DFT results

Compound; Space group; System; Functional; Result
NiSi3P4; #121; (102) surface plane; HSE06, as a correction to r²SCAN+rVV10; "HSE06 ionisation potential (IP) for the lowest-energy facet 5.53 eV; electron affinity (EA) from the HSE06 hybrid functional 4.63 eV"
Ti4CN3; #166; (01-18) surface plane; BEEF-vdW, on RPBE's structures; ΔE_ads of O* (DFT, BEEF-vdW) -0.60 eV